DFT results

SrBaO4 (space group C2/m), under 12 GPa pressure
functional: M11
calculated E_g^dir: 9.424 eV

ZnFeLa2O6 (space group R-3)
functional: PBEsol
remark: doubtful
cell volume per atom: 11.5 Å³ per atom

InAl5P2As4 (space group P3m1)
functional: HSE06
unit-cell edge length a: 4.011 Å
unit cell dimension c: 19.71 Å
ρ_calc: 3.696 g cm⁻³
mean nearest-neighbour (NN) spacing: 2.439 Å
shortest In–neighbor distance in the first coordination shell: 2.549 Å
maximum first-shell In–neighbour separation r_max: 2.551 Å

CdCaPH (space group P63mc)
functional: r2SCAN
m_e*: 0.46 m0

Ir5RuMoW (space group Pmm2)
functional: LDA
mean density of states in a window of roughly ±0.2 eV centred on E_F: 0.678 states/eV per atom

Ni2In-type SrF2 (space group P63/mmc), at 6 GPa
functional: LDA
calculated VBM–CBM gap: 6.50 eV

HgCd2Mg2Te5 (space group Cm), +2% biaxial strain parallel to (001)
functional: PBEsol
m_e*: 0.09 m0

Ga2CdAsPO7 (space group R3)
functional: PBEsol
calculated E_g^dir: 2.800 eV

MnSrNa2P2O8 (space group P-3m1), cell parameters taken from Na2BaMnP2O8
functional: HLE16
m_e*: 3.39 m0

Sn3TiTe8 (space group C2/m)
functional: r²SCAN+rVV10
remark: doubtful: it includes the strain energy of another functional's geometry
ΔH_f: -0.28 eV per atom

BaNiPb2 (space group Cmcm)
functional: r2SCAN
mean density of states in a window of roughly ±0.2 eV centred on E_F: 0.649 states/eV per atom
polycrystalline shear modulus in the Voigt-Reuss-Hill approximation: 23.70 GPa
Hill Young's modulus E_H: 61.44 GPa
Voigt-Reuss-Hill Poisson ratio ν_VRH: 0.296
longitudinal sound speed in the polycrystalline material: 3.025 km s⁻¹
polycrystalline shear wave velocity: 1.627 km s⁻¹

Tl2Zn4NbTa (space group P4/mmm), +1% biaxial strain parallel to (110)
functional: OFR2
mean density of states in a window of roughly ±0.4 eV centred on E_F: 0.303 states/eV per atom

Pb3GaIr4La2 (space group P-4m2)
functional: r²SCAN+SOC
mean density of states in a window of roughly ±0.2 eV centred on E_F: 0.566 states/eV per atom

NiCoSi (space group P63/mmc)
functional: WC
calculated VBM–CBM gap: 0.00 eV

HfBaAs2O8 (space group P-3m1)
functional: optPBE-vdW
hole eff. mass (directional harmonic avg.): 2.072 m0

FeAsO4 (space group C2)
functional: PBEsol
remark: doubtful
hole eff. mass (directional harmonic avg.): 3.493 m0

MnWCr10 (space group P-1)
functional: HSE06
cell volume per atom: 11.5 Å³ per atom

Pt5Se6Te4 (space group P-3m1), ε_[1-100] = +1.5%, uniaxial
functional: rev-vdW-DF2
mean density of states in a window of roughly ±0.4 eV centred on E_F: 0.359 states/eV per atom

inverse Heusler CoFe2Ge
functional: PET-OMat-S (machine-learned potential)
cell volume per atom: 11.7 Å³ per atom

AlLaCl6 (space group C2), cell parameters taken from YAlCl6
functional: HSE06+D3
calculated VBM–CBM gap: 5.89 eV

Hg5Mg2Te7 (space group R-3m)
functional: r2SCAN
unit-cell edge length a: 4.281 Å
unit cell dimension c: 73.83 Å
ρ_calc: 8.267 g cm⁻³
mean nearest-neighbour (NN) spacing: 3.018 Å

InAu (space group P21/m)
functional: HSE06
cell volume per atom: 21.3 Å³ per atom

Fe2Pd3Pt2Ni (space group Pmm2)
functional: MACE-MPA-0 (machine-learned potential)
polycrystalline shear modulus in the Voigt-Reuss-Hill approximation: 75.15 GPa
Hill Young's modulus E_H: 200.4 GPa
Voigt-Reuss-Hill Poisson ratio ν_VRH: 0.334
longitudinal sound speed in the polycrystalline material: 4.843 km s⁻¹
polycrystalline shear wave velocity: 2.420 km s⁻¹
Debye temperature Θ_D from the average sound velocity: 333.6 K

VMoS2Se2 (space group R3m), -2.4% biaxial strain in the (0001) plane
functional: r²SCAN+D3(BJ)
mean density of states in a window of roughly ±0.2 eV centred on E_F: 0.126 states/eV per atom
spin polarization near the Fermi level: -56.55 %
largest on-site spin moment: 0.969 μB
E_strain: 16.83 meV atom⁻¹
average in-plane stress (σ_xx + σ_yy)/2 (tensile > 0): -6.095 GPa

Mg4ZnSeTe4 (space group Cm)
functional: HSE06
m_e*: 0.18 m0

Pb3Sn3STe5 (space group Cm)
functional: WC
cell volume per atom: 31.3 Å³ per atom

ScPdGa (space group Pnma)
functional: PBEsol+DMFT
largest persistent d-electron local moment in the paramagnet: 0.000 μB
max. instantaneous d moment: 0.776 μB
quasiparticle mass renormalization: 1.006

CuSnSb2 (space group I-42d), +0.75% biaxial strain in the (001) plane
functional: PBEsol
cell volume per atom: 29.1 Å³ per atom

Zn3Ni2Hf2 (space group C2/m)
functional: vdW-DF3-opt2
mean density of states in a window of roughly ±0.2 eV centred on E_F: 0.569 states/eV per atom

Ba3Ag2Bi4 (space group C2/m)
functional: WC
calculated VBM–CBM gap: 0.00 eV

Mg2LaTaO6 (space group R-3)
functional: r2SCAN
remark: doubtful
hole eff. mass (directional harmonic avg.): 2.718 m0

tetragonal rutile VO2
functional: PBEsol+DMFT
largest persistent d-electron local moment in the paramagnet: 0.650 μB
max. instantaneous d moment: 1.574 μB
quasiparticle mass renormalization: 2.019